Computed values

Task: estimate the scalar-relativistic r²SCAN result for an isolated neutral Kr–Os atom pair (lowest potential curve found, separated-atom asymptote set to zero) (remark: not checked against measurements).
Answer: pair interaction energy at an interatomic distance of 0.35 Å 9311.9 eV, pair interaction energy at an interatomic distance of 0.4 Å 6394.9 eV, pair interaction energy at an interatomic distance of 0.45 Å 4512.1 eV, pair interaction energy at an interatomic distance of 0.5 Å 3215.1 eV, pair interaction energy at an interatomic distance of 0.6 Å 1687.5 eV and pair interaction energy at an interatomic distance of 0.7 Å 957.8 eV